crystal  space group  method  result
LuCo$_2$InO$_6$  #26  r²SCAN  computed smallest direct band-gap energy E$_g$,dir 1.13 eV
Li$_2$MgS$_2$  #137  r²SCAN  computed smallest direct band-gap energy E$_g$,dir 3.87 eV
Hf$_5$Os$_4$Pd  #123  PBE  theoretical density 16.59 g/cm³; energy above the convex hull of competing phases 16 meV/atom; E$_{coh}$ 7.58 eV atom⁻¹; DOS at the Fermi level 0.41 per eV per atom
Fe(OH)$_2$F  #9  r2SCAN+U  theoretical density 3.59 g/cm³; energy above the convex hull of competing phases 0 meV/atom